When the second intermediate in the aqueous cleavage of the Si-Si bond of SiHF-Si on an edge of a ten-atom cage cut from silicon and capped with H, as on a (100) face (a cluster model of silicon) by water (helped by H3PO4) (3 further explicit waters, etchant at 1 mol/L, associative path; at this point: with the bond broken and a new group on the center) is calculated with ωB97M-V/SMD//B3LYP-D4, the intrinsic atomic orbital partial charge on the central silicon atom is 1.29 e, the net atomic charge of the leaving Si from IAO population analysis is -0.36 e and the Wiberg bond index of the newly formed Si–O bond is 0.76. We ran ωB97M-V/SMD//B3LYP-D4 on the second intermediate in the aqueous cleavage of the Si-Si bond of Si(SiH3)(OH)2-SiH3 (a cluster model of silicon) by water (6 further explicit waters, in pure water, associative path; at this point: with the bond broken and a new group on the center) and found that its intrinsic atomic orbital partial charge on the central silicon atom is 1.52 e and its net atomic charge of the leaving Si from IAO population analysis is -0.27 e. When the fourth transition state in the aqueous cleavage of the Si-Si bond of SiH3-SiH3 (a cluster model of silicon) by F⁻ (2 further explicit waters, etchant at 1 mol/L, associative path; at this point: H transfer) is calculated with ωB97M-V/SMD//B3LYP-D4, the intrinsic atomic orbital partial charge on the central silicon atom is 1.05 e and the net atomic charge of the leaving Si from IAO population analysis is -0.10 e. We ran ωB97M-V/SMD//B3LYP-D4 on the third transition state in the aqueous cleavage of the Si-Si bond of SiH3-SiH3 (a cluster model of silicon) by OH⁻ (no further explicit waters, etchant at 1 mol/L, associative path; at this point: H transfer) and found that its intrinsic atomic orbital partial charge on the central silicon atom is 1.01 e and its net atomic charge of the leaving Si from IAO population analysis is 0.00 e.